First-principles data

crystal & system & functional & ²⁷Al quadrupolar coupling constant [MHz] & EFG asymmetry parameter η & Voronoi spin population of the atom [electrons] & integrated s spin density inside the atomic PAW sphere [electrons] & d-orbital spin population in the atom's PAW sphere [electrons] \\
\hline
α-Al₂O₃ & substitutional N on the O site neighboring substitutional Ga on the Al site (N(O)–Ga(Al)), charge +2, spin 1/2, about C1 symmetry, nucleus: Al with 5 O at 1.84 to 1.96 Å and 1 N at 2.10 Å, 2.1 Å from the atom with the most spin & hybrid DFT (HSE06) & 4.72 & 0.56 & 0.004 & -0.002 & 0.002 \\